First-principles data

Within vdW-DF-C09, Li4Sr3PbN4 in I-42m is found to have a CBM effective mass of 1.06 m_e.
GeTiO<sub>4</sub> in P312, No. 149 was studied in DFT-r2SCAN, where its CBM effective mass equals 1.92 m_e.